Calculated properties

When tetragonal EuGe2Ru2 in I4/mmm, tetragonal is calculated with r2SCAN, the lowest-energy plasmon is 15.79 eV and the width of the photon-energy range with hyperbolic dispersion is 0.00 eV.